DFT results

r2SCAN+SOC gives the (010) surface of Si6C3SnGe2 (space group Cm) (10.8 Å film) an average DOS within approximately ±0.2 eV of the Fermi level of 0.200 states/eV per atom.

DFT-LDA predicts that the point defect S_C in CHfNTi (space group R3m) (sublattice concentration 1/7) has an average DOS within approximately ±0.4 eV of the Fermi level of 0.302 states/eV per atom.

PET-OMat-S (machine-learned potential) gives the (11-20) facet of CHfN3Ti3 (space group R3m) (t_film = 6.2 Å) a surface energy σ of 2.71 J/m^2.

PBE+D3(BJ) gives S2Se2SnZr (space group P3m1) an a-axis length of 3.726 Å and a c-axis length of 11.86 Å.

DFT (PBEsol) predicts that CSi5 (space group Imm2) has a formation energy of 0.12 eV per atom.

PBE+D4 predicts that the point defect V_As^{0} (site 2 of 6) in ordered Ga0.5Al1.5BAs3 (space group Cm) (supercell size: 36 atoms) (remark: doubtful) has a net spin magnetisation per cell of 0.254 μ_B and a highest spin magnetic moment among all atomic sites of 0.064 μ_B.

PBE+D3(BJ) gives K2AgP (space group Cmcm) (remark: doubtful: it includes the strain energy of another functional's geometry) a formation energy of -0.35 eV per atom.

PBE+D3 gives Cs2I9RbSn3 (space group P-3m1) (remark: doubtful: it includes the strain energy of another functional's geometry) an alloy formation enthalpy from the Pm-3m parent compounds CsSnI3 and RbSnI3 of 0.063 meV atom⁻¹.

DFT-LDA predicts that P substituting for O (site 1 of 2) in GeSiO4 (space group C2221) (1 in 16) (remark: doubtful: it includes the strain energy of another functional's geometry) has a substitution energy of 5.68 eV.

r2SCAN meta-GGA gives the (001) facet of MoSi6W2 (space group C222) (t_film = 19.8 Å) (remark: doubtful: it includes the strain energy of another functional's geometry) a surface energy σ of 2.13 J/m^2.

DFT-LDA predicts that NbS8Sn2W (space group Cm) has an average DOS within approximately ±0.4 eV of the Fermi level of 0.386 states/eV per atom.

rev-vdW-DF2 gives a (010) film of NiTi (thickness ≈ 10 Å, Pt substituted for the outermost Ni) an average DOS within approximately ±0.2 eV of the Fermi level of 1.196 states/eV per atom.

rev-vdW-DF2 predicts that the point defect V_S^{0} in MoNbSSe3 (space group P3m1) (supercell size: 24 atoms) (remark: doubtful) has an average DOS within approximately ±0.4 eV of the Fermi level of 0.296 states/eV per atom.

SevenNet-0+D3(BJ) (machine-learned potential) predicts that ordered Mg0.5Cd0.5GeO3 (space group R3) has a formation energy of -1.90 eV per atom.

r2SCAN meta-GGA gives ordered Ta0.4Nb0.6C (space group R-3m) an average DOS within approximately ±0.4 eV of the Fermi level of 0.332 states/eV per atom.

DFT (PBE) predicts that the (100) facet of ordered Pt2Ge0.5Si0.5 (space group C2/m) (t_film = 13.3 Å) has an E_vac − E_F of 4.84 eV.

DFT (PBE) gives the (100) facet of ordered TiSi0.5Ge0.5 (space group C2/m) (t_film = 8.9 Å) a mean nearest-neighbor separation of 2.629 Å, a vertical distance between the film's topmost and bottommost nuclei of 6.835 Å and a shortest nearest-neighbor distance of 2.613 Å.

DFT-LDA gives the (001) facet of rock-salt AgCl (t_film = 8.4 Å) a calculated bandgap energy of 0.92 eV. Measurements on bulk AgCl (Fm-3m) find a band gap of 3.2 eV (indirect).

HSE06 hybrid DFT predicts that the (101) facet of tetragonal PtS (t_film = 15.1 Å) has a calculated direct gap E_g,dir of 1.579 eV. In experiments on bulk PtS (tetragonal, B17, P42/mmc), the optical gap is 0.8 eV (polycrystal).

DFT (PBE) gives a neutral O vacancy (site 2 of 6) in monoclinic WO3 (space group P21/c) (32-atom cell) (remark: doubtful) a net spin magnetisation per cell of 0.431 μ_B and a highest spin magnetic moment among all atomic sites of 0.107 μ_B.

DFT (PBEsol) predicts that the point defect V_Si^{0} (next to 3 N and 1 O) in BaN8OSi6 (space group Imm2) (supercell size: 32 atoms) has a net spin magnetisation per cell of 3.998 μ_B.

LDA+SOC gives the point defect Cu_Pd in Pd (12.5% Cu doping) an average DOS within approximately ±0.4 eV of the Fermi level of 1.302 states/eV per atom.

PET-OMat-S (machine-learned potential) gives CuNiS2Se2 (space group P2/m) a volume of 17.6 A^3/atom.

DFT-LDA predicts that the (010) facet of Si2TiW (space group P-6m2) (t_film = 4.5 Å) has an E_vac − E_F of 3.74 eV.

rSCAN predicts that ordered Hf0.5Ti0.5Si (space group Pmn2_1) has an average DOS within approximately ±0.2 eV of the Fermi level of 0.239 states/eV per atom.

DFT (PBE) predicts that ordered Y2Hf0.5Zr0.5O5 (space group Amm2) has a volume of 15.8 A^3/atom.

r2SCAN meta-GGA gives C3HfNbTa (space group Imm2) an a-axis length of 3.196 Å, a b lattice parameter of 4.523 Å, a c-axis length of 9.592 Å, a crystallographic density D_x of 11.70 g/cm3, a mean nearest-neighbor separation of 2.249 Å and a shortest nearest-neighbor distance of 2.235 Å.

DFT (PBE) gives the (110) facet of B2 AlIr (space group Pm-3m) (t_film = 10.6 Å) (remark: doubtful: it includes the strain energy of another functional's geometry) a surface energy σ of 1.80 J/m^2.

DFT (PBEsol) gives the (110) facet of thortveitite-type O7Sc2Si2 (t_film = 5.1 Å) a surface energy σ of 1.04 J/m^2.

optB86b-vdW predicts that a sheet of Bi2Te3 (space group R-3m) (number of layers: 1) has an E_vac − E_CBM of 4.46 eV. Measurements on Bi2Te3 (R-3m) find an electron affinity of 5.2 eV.

PET-OMat-S (machine-learned potential) gives the point defect V_Al^{0} in AlSb (Sb-rich limit, 32-atom supercell) a defect formation energy of 2.28 eV.

DFT (PBEsol) gives the point defect V_Sc^{0} (site 3 of 3) in N7Sc5Y2 (space group R-3m) (supercell size: 42 atoms) (remark: doubtful: the moment doesn't fit the electron count, so bands are partly filled on this k-mesh) a net spin magnetisation per cell of 1.73 μ_B and a highest spin magnetic moment among all atomic sites of 0.163 μ_B.